PET-OMAD-S (machine-learned potential) gives W2MoSi6 [C222] a lowest zone-centre optic mode frequency (negative when imaginary) of 144.7 cm⁻¹.